RhAu8 (space group I4/mmm, No. 139)
functional: DFT-r2SCAN
⟨V_Bader⟩(Rh): 15.4 Å³
⟨V_Bader⟩(Au): 17.3 Å³

W6Mo2Cr (space group Fmmm, No. 69)
functional: DFT-r2SCAN
⟨V_Bader⟩(W): 16.3 Å³
⟨V_Bader⟩(Mo): 14.8 Å³
⟨V_Bader⟩(Cr): 11.2 Å³

Nb2MnRu3 (space group P6_3/mmc, No. 194)
functional: DFT-r2SCAN
⟨V_Bader⟩(Nb): 14.5 Å³
⟨V_Bader⟩(Mn): 11.1 Å³
⟨V_Bader⟩(Ru): 16.8 Å³

Li2PoBr6 (space group P-31m)
functional: r2SCAN+rVV10
⟨V_Bader⟩(Li): 3.9 Å³
⟨V_Bader⟩(Po): 20.7 Å³
⟨V_Bader⟩(Br): 37.1 Å³